Calculated properties

Formula & System & Method & Remark & Result \\
\hline
a free-standing (-111) film of 6 cation layers cut from monoclinic (P21/c) HfO2 & bare, doped with 1 La for Hf and 1 interstitial H per 44 Å² cell, dopants in the outermost cation layer & one-shot HSE06 on r²SCAN+rVV10 orbitals and geometries & not checked against measurements & solution energy relative to hexagonal La₂O₃, H₂O and monoclinic HfO₂ -1.822 eV per La \\
vacuum-separated Hf₀.₅Zr₀.₅O₂ (1̄11) slab containing 6 cation layers and constructed from the monoclinic structure (space group P21/c) & Hf and Zr in alternate planes, bare, doped with 1 La for Hf and 1 interstitial H per 44 Å² cell, dopants in the outermost cation layer & r²SCAN+rVV10 & not checked against measurements & solution energy relative to hexagonal La₂O₃, H₂O and monoclinic HfO₂ -1.864 eV per La; doping-induced change in the vacuum level difference (dopant-side surface minus opposite surface) -1.28 eV \\